First-principles data

At the ωB97X-D3(BJ) level, gaseous SiMe3(hfac)⁺ (doublet, in loosely held pieces, cation of: (hexafluoroacetylacetonato)trimethylsilane) shows a Hirshfeld charge on the Si atom of 0.56 e and a Hirshfeld spin population on the Si atom of 0.05.